Task: estimate the DFT-r2SCAN result for a freestanding 2.35 nm thick membrane with (10-10) surface orientation, made of Ru (P63/mmc, hexagonal) (20 atomic layers, Ru termination top and bottom, bulk-truncated d_12 = 0.78 Å) (remark: this method missed its lab check on elements' work functions; magnetic here, unlike the bulk, perhaps spuriously).
Answer: electron work function 4.76 eV